compound, symmetry, functional, result
Sc2CoGa8, P4/mmm, DFT (r2SCAN), spin polarization P of the electric current (P < 0 for minority spin) 0.00 %; smallest principal value of the plasma frequency tensor 3.55 eV; maximum plasma frequency over all directions 5.48 eV; ρλ product 15.0 10⁻¹⁶ Ω m²; ρ × λ (best axis) 12.5 10⁻¹⁶ Ω m²; resistivity times electron mean free path along the axis where the product is largest 25.5 10⁻¹⁶ Ω m²
LuAsO4, I41/amd, "r2SCAN, of the electrons alone, at long wavelengths", optical birefringence 0.120; refractive index 1.850
Al₄C₄Hf, "P3̄m1, No. 164", DFT (r2SCAN), "width of the spectral range with hyperbolic behavior 0.33 eV; chroma C* 17; CIELAB L* 62; a* (CIE 1976 L*a*b*) 4; b* 17; minimum principal-axis plasma energy ħω_p,min 0.39 eV"
Na₃BiO(OH)₄·2H₂O, "P1̄, No. 2", r2SCAN+rVV10, lowest optical phonon frequency ω_opt(Γ) 35 cm^-1; highest zone-centre phonon wavenumber with the longitudinal-optical (LO) correction 3762 cm^-1